Simulation summary

crystal & symmetry & case & method & result \\
\hline
LiSr2AgO4 & P4/mmm & neutral Ag vacancy, 32-atom cell & PBEsol+SOC & net spin moment of the cell 2.998 μB; largest spin moment on one atom 0.498 μB; largest orbital moment on one atom, in size 0.011 μB \\
Ir5Co & P2/m & - & r²SCAN & calculated band gap 0.00 eV \\